Task: estimate the DFT-r2SCAN result for diffusion of the interstitial N along the (103)[010] symmetric tilt grain boundary in C11b WSi2 (remark: not checked against measurements).
Answer: defect segregation energy, E$_{seg}$, from the WSi$_{2}$ bulk to the boundary (negative for attraction) -1.43 eV